First-principles data

When Y2NS in R-3m is calculated with r²SCAN, the colour parameter L* is 59, the a* coordinate in CIELAB color space is 22, the CIE 1976 b* coordinate is 41 and the C* is 46. We ran r²SCAN on Ba2Pd17 in R-3m and found that its colour parameter L* is 80, its a* coordinate in CIELAB color space is 1, its CIE 1976 b* coordinate is 6 and its C* is 6. When Y2RhPtSi4 in Amm2 is calculated with r²SCAN, the colour parameter L* is 76, the a* coordinate in CIELAB color space is -2, the CIE 1976 b* coordinate is 6 and the C* is 6. When WMoNi4 in Pmmm is calculated with r²SCAN, the colour parameter L* is 82, the a* coordinate in CIELAB color space is -1, the CIE 1976 b* coordinate is -2 and the C* is 2. We ran r²SCAN on Mg3IrZn2 in P2/m and found that its colour parameter L* is 87, its a* coordinate in CIELAB color space is 0.00, its CIE 1976 b* coordinate is 5 and its C* is 5. When CaPd5Au7 in Imm2 is calculated with r²SCAN, the colour parameter L* is 78, the a* coordinate in CIELAB color space is 2, the CIE 1976 b* coordinate is 2 and the C* is 3. We ran r²SCAN on CaMgRu2Ge2 in P4mm and found that its colour parameter L* is 74, its a* coordinate in CIELAB color space is 0.00, its CIE 1976 b* coordinate is 5 and its C* is 5. We ran r²SCAN on BaSrIn2 in Fm-3m and found that its colour parameter L* is 83, its a* coordinate in CIELAB color space is -3, its CIE 1976 b* coordinate is -2 and its C* is 4. When MgPdZn2 in I4/mmm is calculated with r²SCAN, the colour parameter L* is 83, the a* coordinate in CIELAB color space is 1, the CIE 1976 b* coordinate is -1 and the C* is 2. We ran r²SCAN on HfZrRhZn in P4mm and found that its colour parameter L* is 79, its a* coordinate in CIELAB color space is -2, its CIE 1976 b* coordinate is 6 and its C* is 6. We ran r²SCAN on Y3Ni2Zn4 in C2/m and found that its colour parameter L* is 82, its a* coordinate in CIELAB color space is 1, its CIE 1976 b* coordinate is 2 and its C* is 2. When ScGa in Cmcm is calculated with r²SCAN, the colour parameter L* is 74, the a* coordinate in CIELAB color space is 3, the CIE 1976 b* coordinate is 7 and the C* is 8. We ran r²SCAN on CaRhAl11 in C2/m and found that its colour parameter L* is 88, its a* coordinate in CIELAB color space is 1, its CIE 1976 b* coordinate is 0.00 and its C* is 1. We ran r²SCAN+rVV10 on Y3In3TiSe8 in R-3m and found that its colour parameter L* is 59, its a* coordinate in CIELAB color space is -1, its CIE 1976 b* coordinate is -7 and its C* is 7. We ran r²SCAN on Ca3Ni2Ge3 in Cmcm and found that its colour parameter L* is 74, its a* coordinate in CIELAB color space is 1, its CIE 1976 b* coordinate is 4 and its C* is 4. When CuZn15 in P-6m2 is calculated with r²SCAN, the colour parameter L* is 90, the a* coordinate in CIELAB color space is 0.00, the CIE 1976 b* coordinate is -4 and the C* is 4. When Sc4Ru2CuSn in R-3m is calculated with r²SCAN, the colour parameter L* is 72, the a* coordinate in CIELAB color space is -2, the CIE 1976 b* coordinate is -1 and the C* is 3. We ran r²SCAN on HfTiBiAs in P-6m2 and found that its colour parameter L* is 74, its a* coordinate in CIELAB color space is 2, its CIE 1976 b* coordinate is -5 and its C* is 5. When Mn2InC in P63/mmc is calculated with r²SCAN, the colour parameter L* is 77, the a* coordinate in CIELAB color space is 0.00, the CIE 1976 b* coordinate is 2 and the C* is 2. We ran r²SCAN on FeNiPt6 in P4/mmm and found that its colour parameter L* is 87, its a* coordinate in CIELAB color space is -1, its CIE 1976 b* coordinate is 0.00 and its C* is 1. When ordered Hf0.5Ti0.5Si in P21/m is calculated with r²SCAN, the colour parameter L* is 75, the a* coordinate in CIELAB color space is 1, the CIE 1976 b* coordinate is 3 and the C* is 3. When FeNi in P63/mmc is calculated with r²SCAN, the colour parameter L* is 81, the a* coordinate in CIELAB color space is 0.00, the CIE 1976 b* coordinate is -1 and the C* is 1. When Mn2FeAuN in P4/mmm is calculated with r²SCAN, the colour parameter L* is 74, the a* coordinate in CIELAB color space is -1, the CIE 1976 b* coordinate is 6 and the C* is 6. When Ti3NiAl2O in Fd-3m is calculated with r²SCAN, the colour parameter L* is 75, the a* coordinate in CIELAB color space is 3, the CIE 1976 b* coordinate is 5 and the C* is 6. When Sr3Ag2Au in Cmmm is calculated with r²SCAN, the colour parameter L* is 71, the a* coordinate in CIELAB color space is 1, the CIE 1976 b* coordinate is -9 and the C* is 9. When Co3Ir in P63/mmc is calculated with r²SCAN, the colour parameter L* is 85, the a* coordinate in CIELAB color space is 0.00, the CIE 1976 b* coordinate is -3 and the C* is 3. When Ti2Ni2Al in P42/mnm is calculated with r²SCAN, the colour parameter L* is 81, the a* coordinate in CIELAB color space is 1, the CIE 1976 b* coordinate is 1 and the C* is 2. When La2Cu4Ge3Si in P-4m2 is calculated with r²SCAN, the colour parameter L* is 76, the a* coordinate in CIELAB color space is 0.00, the CIE 1976 b* coordinate is 0.00 and the C* is 0.00. We ran r²SCAN on CaInAl in P-6m2 and found that its colour parameter L* is 83, its a* coordinate in CIELAB color space is 0.00, its CIE 1976 b* coordinate is 10 and its C* is 10. When Sr2Cu3AuSb4 in P-4m2 is calculated with r²SCAN, the colour parameter L* is 72, the a* coordinate in CIELAB color space is -3, the CIE 1976 b* coordinate is -7 and the C* is 8. When Sr2AuSn in P4/mmm is calculated with r²SCAN, the colour parameter L* is 77, the a* coordinate in CIELAB color space is 2, the CIE 1976 b* coordinate is 5 and the C* is 6. We ran r²SCAN on MgAg4Au in C2/m and found that its colour parameter L* is 94, its a* coordinate in CIELAB color space is 0.00, its CIE 1976 b* coordinate is 14 and its C* is 14.